Computed values

| Crystal | Symmetry | Method | Average electron effective mass [m_0] |
|---|---|---|---|
| hexagonal antimony(V) chloride | #194 | r2SCAN+rVV10 | 0.46 |
| Ba2CuF6 | C2/m | r2SCAN meta-GGA | 40.00 |
| Cs2KYCl6 | P21/c | r2SCAN+rVV10 | 2.80 |
| tetragonal cesium manganese chloride (Cs2MnCl5) | #107 | r2SCAN+U+rVV10 | 3.70 |
| rhombohedral nickel manganese oxide (NiMn3O8) | #166 | r2SCAN+U+rVV10 | 1.20 |
| orthorhombic rubidium uranium oxide (RbU2O6) | #74 | r2SCAN+U | 30.00 |
| rhombohedral rubidium bismuth indium bromide (RbBiIn2Br6) | #146 | r2SCAN+rVV10 | 1.70 |
| monoclinic barium trimolybdate | #14 | r2SCAN meta-GGA | 1.80 |
| monoclinic potassium iron chromium fluoride (KFeCrF6) | #15 | r2SCAN+U | 30.00 |
| monoclinic potassium thorium oxide (K4ThO4) | #12 | r2SCAN meta-GGA | 0.82 |
| orthorhombic LiCO2Br | #59 | r2SCAN+rVV10 | 0.53 |
| monoclinic C12H8Cl2N4Ni | #14 | r2SCAN+rVV10 | 4.10 |
| orthorhombic barium copper plutonium sulfide (BaCuPuS3) | #63 | r2SCAN meta-GGA | 4.00 |
| orthorhombic magnesium monosulfide | #59 | r2SCAN meta-GGA | 0.32 |
| rhombohedral calcium titanium nitride (CaTiN2) | #166 | r2SCAN meta-GGA | 0.35 |
| hexagonal gadolinium oxysulphide | - | r2SCAN meta-GGA | 1.10 |